DFT results

| Formula | Space group | System | measured | Functional | Remark | Result |
|---|---|---|---|---|---|---|
| monoclinic MgV2O6 | C2/m | point defect Vac_O^0 (3-fold site), 27-atom cell, chemical potentials of the pure elements | - | GGA-PBEsol | - | E_f 4.53 eV |
| cubic BaF2 | Fm-3m | (111) surface, 18.0 Å film | bulk BaF2 (fluorite, Fm-3m): band gap = 10.59 eV (low temperature) | HSE06@PBE | - | computed electronic band gap 8.08 eV |
| ilmenite LiNbO3 | - | (10-11) face, 8.7 Å thin film | - | MACE-MPA-0 (machine-learned potential) | - | surface energy σ 0.68 J/m^2 |
| L21 TiRu2Al | - | point defect Pt_Ru, 1 of 16 replaced | - | GGA-PBE | doubtful: it includes the strain energy of another functional's geometry | substitution energy E_sub -1.44 eV |
| tetragonal YMnAs2 | P4/nmm | (100) face, 3.9 Å thin film | - | r2SCAN meta-GGA | doubtful | work function Φ 3.94 eV |
| tetragonal Ba2S3 | I4_1md | (110) face, 8.3 Å thin film | - | r2SCAN meta-GGA | - | average nearest-neighbor distance 2.653 Å; geometric slab thickness excluding atomic radii 8.042 Å; shortest interatomic distance 2.094 Å |
| CdHgSeTe | P3m1 | neutral Hg-on-Cd antisite, 36-atom cell | - | HSE06 hybrid DFT | - | computed width of the largest electronic gap close to EF 0.203 eV; computed energy gap between occupied and unoccupied states 0.203 eV |
| hexagonal Ag4In | P-6m2 | point defect V_In^0, supercell of 40 atoms | - | GGA-PBEsol | - | average outward movement of the atoms coordinating the defect site 0.006 Å; maximum host-atom displacement 0.924 Å |
| tetragonal VRuN | I-4m2 | (100) face, 8.1 Å thin film | - | GGA-PBE | - | surface energy σ 1.45 J/m^2 |
| trigonal Sn7Ge3Si2 | P3m1 | - | - | GGA-PBE | - | computed energy gap between occupied and unoccupied states 0.000 eV |
| InAlN2 | P3m1 | Zn substituting for In (site 2 of 3), 11.1% Zn | - | vdW-DF | doubtful | net spin magnetic moment per cell 0.000 μ_B; max. atomic spin moment ms 0.000 μ_B |
| Pt4Se7Te | - | 2D sheet | - | GGA-PBEsol | doubtful | E_vac − E_CBM 4.85 eV |